Simulation summary

Formula  Symmetry  Case  Functional  Remark  Substitution energy E_sub [eV]
tetragonal FeMnSi2Zr  I-4m2, tetragonal  substitutional Mo impurity at the Zr site (Mo_Zr), sublattice concentration 1/5  DFT-HSE06  doubtful: it includes the strain energy of another functional's geometry  2.64
hexagonal Au6Ga4Sr  P-6m2, hexagonal  substitutional Sn impurity at the Ga site (Sn_Ga) (9-fold site), sublattice concentration 1/12  MACE-MPA-0 (machine-learned potential)  -  0.33